First-principles data

GeSiO4(100) surface (space group P-421m, #113), 4.3 Å film / HSE06@PBE / calculated smallest direct gap 5.044 eV
Sn2S3Se (space group Cm, #8), freestanding sheet, 4 layers / HSE06@PBE (remark: doubtful) / electron affinity 4.89 eV
AgSO3F (space group C2/m, #12), freestanding sheet, 2 layers / DFT (LDA) / electron affinity 5.09 eV
Mo4SSe7 (space group Cm), sheet, 2 layers / DFT (LDA) (remark: doubtful) / electron affinity 4.13 eV